crystal; symmetry; case; theory; remark; result
Cu2 Ge1 Hg1 Se2 Te2; Amm2; under uniaxial strain of +3.6% in the [100] direction; GGA-PBEsol; -; "E_strain 5.426 meV/atom; tension-positive uniaxial stress 1.967 GPa"
Mn1 Pt6 Ta1; P4/mmm; -; HSE06 hybrid DFT; doubtful: it includes the strain energy of another functional's geometry; formation enthalpy -0.8 eV/atom
In1 S1 Sc2; R3m; -; GGA-PBEsol; -; average volume per atom 20 A^3/atom
ordered In₀.₇₅Ga₀.₂₅Se; P3m1; -; DFT-LDA; doubtful: the gap is so narrow that the bands may be inverted; orientationally averaged effective hole mass (harmonic average) 0.088 mₑ